Simulation summary

- Mg-doped m-ZrO$_2$ (P21/c), 3.12 cat% Mg, with 1.56% compensating O vacancies, clamped to the polar phase's (111) plane at +3% biaxial strain, in its own lowest orientation, one quasi-random Zr31MgO63 cell: DFT (LDA) (remark: not checked against measurements; the polar phase is strongly distorted) energy above the polar Pca2_1 film -42.9 meV per formula unit
- clean Mo(110) surface, reaction Mo(NtBu)2(NMe2)2 → Mo(NtBu)(NMe2)2* + NtBu* (Mo(NtBu)2(NMe2)2 = bis(tert-butylimido)bis(dimethylamido)molybdenum) at a full inhibitor layer of pyridine (bound by pyridine → C5H4N* + ½ H2; 4.6 per nm²), less one molecule per cell,, 1.54 nm² cell, gas at 10 Pa: transition-state theory on r²SCAN+rVV10 (remark: not checked against measurements; from a constrained structure, not a true saddle; its electronic state is in doubt; the inhibitors move aside, over an unknown barrier; with estimated vibrations) log₁₀ of the Arrhenius prefactor for the surface reaction starting from the adsorbed state, in s⁻¹, at 250 °C 9.5, common logarithm of the forward reaction rate coefficient (per second, from the adsorbed state) at 250 °C -35.3
- the reaction CH3N(CH2)CH2CH(CH3)O* → CH3N(CH)CH2CH(CH3)O* + H* on Ni(111): harmonic transition-state theory on rev-vdW-DF2 (remark: this method missed its lab check on barriers) log10 of the rate constant of the forward reaction in s⁻¹ at 200 °C 8.0, log10 of the rate constant of the forward reaction in s⁻¹ at 300 °C 8.9, log10 of the rate constant of the forward reaction in s⁻¹ at 400 °C 9.6, common logarithm of the rate constant of the back reaction in s⁻¹ per site, at 300 °C and unit coverages 6.1
- a free-standing (110) film of 8 cation layers cut from rutile (P42/mnm) TiO2, bare: r²SCAN+rVV10 (remark: not checked against measurements) eff. coordination no., cation layer 1 from the surface, avg. of both faces 5.0, eff. coordination no., cation layer 2 from the surface, avg. of both faces 5.6, eff. coordination no., cation layer 3 from the surface, avg. of both faces 5.8, eff. coordination no., cation layer 4 from the surface, avg. of both faces 5.8
- W(110)/w-Al$_{0.67}$Sc$_{0.33}$N(0001)/W(110) capacitor in short circuit, 8 cation planes thick, ordered alloy with zigzag chains of the rarer cation, bcc W strained to fit the film, abrupt single-domain model: HSE06 band edges on the r²SCAN+rVV10 line-up (remark: this method missed its lab check) n-type SBH (polarization away from the interface) 1.32 eV, n-type SBH (polarization into the interface) 1.84 eV, E$_F$ − E$_V$ at the interface that the polarisation points away from 2.94 eV, depth of the valence-band maximum below the electrode Fermi level (P toward the interface) 2.42 eV
- low quartz (O$_2$Si), $\mathrm{Va_{O}}$–$\mathrm{Va_{Si}}$ complex, charge +1, spin 1/2, about C1 symmetry, nucleus: O with 2 Si at 1.71 to 1.72 Å, part of the defect, 2.93 Å from the atom with the most spin: PBEsol on HSE06 geometries (remark: this charge is never the stable one) ¹⁷O Fermi contact term -1.98 MHz, axial component of the ¹⁷O hyperfine tensor, (A∥ − A$_{iso}$)/2 -2.69 MHz, electric quadrupole interaction constant eQV_zz/h of O-17 -7.57 MHz, Voronoi atomic spin population ρ 0.016 electrons
- amorphous oxide with a metal composition of In:Ga:Zn = 10:1:1, O atom (neighbours In at 2.08 Å (which has 5 O), In at 2.19 Å (5 O), In at 2.21 Å (5 O), In at 2.27 Å (5 O)), defect-free, quenched sample 1, 1 eV broadening, energy scale calibrated to ZnO's measured peak: LAK with a full core hole on r²SCAN geometries (remark: not checked against measurements; a learned potential made the glass) O K-edge absorption intensity at the top of peak 1 of 2 (as a cross section) 0.95 Mb, peak absorption cross section at the oxygen K edge (2nd peak out of 2) 0.79 Mb
- A-type La$_2$O$_3$, point defect $\mathrm{C_{O}}$, charge -1, spin 1/2, on the O site with 6 La at a mean 2.73 Å, about D3d symmetry, nucleus: O with 4 La at 2.35 to 2.43 Å, 5.07 Å from the atom with the most spin, mean of 6 alike: PBEsol on HSE06 geometries ¹⁷O Fermi contact term -2.75 MHz, axial component of the ¹⁷O hyperfine tensor, (A∥ − A$_{iso}$)/2 -1.08 MHz, electric quadrupole interaction constant eQV_zz/h of O-17 -0.51 MHz, Voronoi atomic spin population ρ 0.007 electrons
- a single W adatom on one layer of pseudomorphic Ag on W(110): transition-state theory on PBEsol with r²SCAN+rVV10's prefactor (remark: not checked against measurements; the clean slab's structure differs between functionals; the added element's arrangement is assumed) jump rate per path along the easiest diffusion direction at 25 °C 260000 s⁻¹, jump rate per path along the easiest diffusion direction at 100 °C 6e+06 s⁻¹, jump rate per path along the easiest diffusion direction at 250 °C 2.2e+08 s⁻¹, jump rate per path along the easiest diffusion direction at 400 °C 1.6e+09 s⁻¹
- amorphous oxide with a metal composition of In:Ga:Zn = 1:3:2, O atom (neighbours Ga at 1.77 Å (which has 3 O), Ga at 1.86 Å (4 O); 2.76 Å from the defect) at an O vacancy (charge +1; the missing O was bonded to 2 Ga and 1 Zn; nearest metals Ga at 1.9 Å, Zn at 2.0 Å, Ga at 2.2 Å, Ga at 3.7 Å and Zn at 3.9 Å): HSE06 on r²SCAN geometries (remark: not checked against measurements; a learned potential made the glass; this form is never the stable one in HSE06) ¹⁷O Fermi contact term -30.7 MHz, ¹⁷O hyperfine coupling A$_{xx}$ (smallest-magnitude principal value) -21.1 MHz, intermediate-magnitude ¹⁷O A-tensor principal component -21.9 MHz, largest-magnitude principal value of the ¹⁷O hyperfine tensor -48.9 MHz
- clean Cu(111) surface, band of the in-plane vibration of H bonded to three Cu (the lower in wavenumber of 2 such; one mode per cell) at the reacting site after the step aniline → NHPh* + H* (aniline dissociates at a bond to H), 0.9 nm² cell: DFT-PBEsol (remark: such values missed their lab check in r2SCAN+rVV10; the product may have lower forms) ω$_{harm}$ 823 cm^-1
- electron-impact dissociative attachment of WF$_3$ gas forming WF$_2$ and F⁻: PBE0-D3(BJ)//ωB97X-D3(BJ) (remark: not checked against measurements; a ground state's spin is unsure) thermodynamic energy threshold E$_{thr}$ at 0 K 2.20 eV
- zincblende Si$_{0.5}$Ge$_{0.5}$ (F-43m), point defect $\mathrm{Ge_{i}}$, an ordered alloy, charge +1, spin 1/2, about Cs symmetry, nucleus: Si with 4 Ge at 2.40 to 2.41 Å, 4.58 Å from the atom with the most spin, mean of 2 alike: DFT-HSE06 (remark: this charge is never the stable one; the isotropic part lacks core polarization) A$_{iso}$(²⁹Si) -59.4 MHz, axial component b of the ²⁹Si hyperfine tensor (A∥ = a + 2b) -2.47 MHz
- HCN surface species on an Al$_3$Ta(110) slab with aluminum termination: rev-vdW-DF2 (remark: this method missed its lab check on binding energies) harmonic Gibbs free energy of adsorption at 10 Pa and 200 °C -0.09 eV, harmonic Gibbs free energy of adsorption at 10 Pa and 300 °C 0.18 eV, harmonic Gibbs free energy of adsorption at 10 Pa and 400 °C 0.44 eV
- gaseous C10H32Si6 (SMILES C[SiH]1[Si](C)(C)[Si](C)(C)[SiH](C)[Si](C)(C)[Si]1(C)C), from the crystal with space group P21/c, 2 formula units per primitive cell: rev-vdW-DF2 magnitude of the molecular dipole 0.00 D, lowest harmonic vibrational wavenumber 21 cm^-1, average silicon–carbon bond length 1.901 angstrom, mean Si-Si bond length 2.353 Å
- V_O–H complex near the a-HfO$_2$/a-In$_2$O$_3$ interface, 0.6 Å into the amorphous In2O3 from interface 1: HISS (remark: one site in one model; the passivant doesn't stay bonded at the defect; includes a wider rearrangement of the stack; not checked against measurements) detachment energy of hydrogen as a free atom when the Fermi level lies at the conduction band edge of amorphous In$_2$O$_3$ 4.22 eV
- tetragonal Hf$_{0.5}$Zr$_{0.5}$O$_2$ (P42/nmc), stress-free, one quasi-random Hf16Zr16O64 cell: r²SCAN+rVV10 (remark: not checked against measurements) arithmetic mean of the Voigt and Reuss bulk moduli 202 GPa, Hill-averaged shear modulus 76 GPa
- ligand redistribution NbF$_5$(g) + SiCl$_4$(g) → NbClF$_4$(g) + SiCl$_3$F(g): ωB97M-V//ωB97X-D3(BJ) (remark: not checked against measurements) activation enthalpy at 298 K relative to the separated reactants on the singlet surface 56.8 kJ/mol
- gaseous SiF, name: fluorosilylidyne radical: ωB97M-V without VV10//ωB97X-D3(BJ) (remark: not checked against measurements) average static electronic dipole polarizability 5.77 Å^3
- the gas-phase reaction SbH2(OiPr) → SbH2(OH) + propene: r²SCAN-D4//PBE0-D3(BJ) (remark: not checked against measurements) reaction enthalpy ΔH$_r$ at T = 298 K 68.3 kJ/mol
- cyclo[C(CH)CHCHCHCH]* → cyclo[C(C)CHCHCHCH]* + H* on Rh(111): rev-vdW-DF2 (remark: this method missed its lab check) reaction barrier measured from the adsorbed reactant 0.57 eV
- amorphous HfOF2, reaction HfBr* + F* + SiBr4(g) → HfBr2* + SiFBr3(g) at a top Hf atom (originally bonded to 6 F), 1.39 nm² cell: r²SCAN+rVV10 (remark: not checked against measurements; one site of one small amorphous model) ΔE$_{uptake}$ of the ligand -0.46 eV
- gas-phase dissociative electron attachment e⁻ + NiCp(OH) → Ni(OH) + Cp⁻: B2GP-PLYP-D3(BJ)//ωB97X-D3(BJ) (remark: not checked against measurements; spin-contaminated; an electronic state is unsure) thermodynamic energy threshold E$_{thr}$ at 0 K 1.99 eV
- aqueous oxidation of the Si-Si bond of Si(SiH3)(PH2)(OH)-SiH3 (a cluster model of silicon with phosphorus) by H2O2, 3 further explicit waters, etchant at 1 mol/L, an alternative to the lowest path found, multistep oxidation: ωB97M-V/C-PCM//B3LYP-D4 (remark: this method missed its lab check) activation free energy at 25 °C (largest rise from the reactants or any earlier minimum) 118.7 kJ/mol
- gas-phase reaction SiH3Cl + HF → SiH2FCl + H2: PBE0-D3(BJ) absolute wavenumber of the transition state's imaginary normal mode 1048 cm^-1, TS F-H bond distance (cleaving bond) 1.228 angstrom, TS Si-H bond distance (cleaving bond) 1.673 angstrom, forming H-H bond length in the transition state 0.961 angstrom, transition-state Si-F bond length (bond being formed) 1.912 angstrom
- technetium–thallium neutral-atom pair in isolation, lowest electronic state found: scalar-relativistic r²SCAN E$_{HOMO}$ at R = 0.9 Å -4.58 eV, E$_{HOMO}$ at R = 1 Å -4.48 eV, E$_{HOMO}$ at R = 1.1 Å -4.80 eV, E$_{HOMO}$ at R = 1.2 Å -4.11 eV, E$_{HOMO}$ at R = 1.3 Å -4.05 eV, E$_{HOMO}$ at R = 1.4 Å -4.09 eV
- rearranged clean β-Ga$_2$O$_3$(010) following O → 2 Cl substitution at 0.7 sites/nm², 1.37 nm² cell: r²SCAN+rVV10 (remark: a rebuilt layer, which a real surface needn't reach; from a provisional projection) avg. ICOHP (Ga–O back bonds, intact), before modification, surface Ga binding 1 added Cl -4.53 eV, final-state average ICOHP of the unbroken back bonds to O of surface Ga atoms having 1 added Cl neighbors -5.42 eV
- wurtzite BeO (P63mc), Ge on Be's site, charge +2, no free-carrier scattering, 1e20 defects/cm³, averaged over directions: r²SCAN + T-matrix and Boltzmann transport (remark: this method missed its lab check on dopants that give free carriers; the defect's scattering is probably a little low) phonon thermal conductivity degradation (T = 300 K) 58 %, excess thermal resistivity at 300 K 3.9 m K/kW
- reaction Ru(Me-amd)(CO)2* → Ru(Me-amd)(CO)* + CO* on Ru/Si-terminated CsCl-type RuSi(110), Me-amd: N,N'-dimethylacetamidinate: r²SCAN+rVV10//rev-vdW-DF2 (remark: the same calculation in rev-vdW-DF2 missed its lab check) reaction barrier measured from the adsorbed reactant 0.93 eV
- InGaZnO$_4$ (amorphous), H atom (neighbours Zn at 1.72 Å (which has 4 O), Ga at 1.77 Å (4 O); nearest O at 2.58 and 2.64 Å) at an O vacancy holding two H (charge +2; as one H on metal and a hydroxyl; the missing O was bonded to 2 Ga and 1 Zn; nearest metals Ga at 2.0 Å, Zn at 2.1 Å, Ga at 2.5 Å, Ga at 3.1 Å and In at 3.4 Å): LAK on r²SCAN geometries (remark: such values missed their lab check, which had only other elements; a learned potential made the glass) NQCC C_Q for ²H 0.075 MHz, asymmetry η$_Q$ of the quadrupole coupling tensor 0.03
- BN (F-43m), point defect $\mathrm{C_{N}}$, charge -1, atom: B with 1 C at 1.55 Å and 3 N at 1.59 Å, 1.6 Å from the defect: DFT-r2SCAN ground-state Bader charge of B 2.09 e, B Bader charge variation ΔQ with respect to the perfect lattice -0.10 e
- gaseous FeCp(OH), name: (cyclopentadienyl)(hydroxo)iron: binary-encounter-Bethe (BEB) theory on Hartree-Fock orbitals with an ωB97M-V threshold (remark: not checked against measurements; its ionization threshold is unsure; Hartree-Fock's electronic state may differ from DFT's) Maxwell-averaged electron ionisation rate coefficient ⟨σv⟩ at T$_e$ = 2 eV 6.1e-16 m³/s, Maxwell-averaged electron ionisation rate coefficient ⟨σv⟩ at T$_e$ = 3 eV 3.9e-15 m³/s, Maxwell-averaged electron ionisation rate coefficient ⟨σv⟩ at T$_e$ = 5 eV 2.1e-14 m³/s, Maxwell-averaged electron ionisation rate coefficient ⟨σv⟩ at T$_e$ = 10 eV 1e-13 m³/s